First-principles data

RbKS5 in Cm, at 4.5 GPa; LDA; mean atomic volume: 21.7 Å3/atom
NaAlSnTe4 in I-4; LDA (remark: doubtful); orientationally averaged effective hole mass (harmonic average): 0.963 mₑ